crystal & functional & Sn-Cl distance (reacting bond in the first reactant) [Å] & Sn-Cl Mayer bond order (reacting bond in the first reactant) & Hirshfeld charge on the Sn in the first reactant [e] \\
\hline
the gas-phase insertion SnCl2 + SiCl2 → Sn(SiCl3)Cl & ωB97X-D3(BJ) & 2.35 & 1.01 & 0.49 \\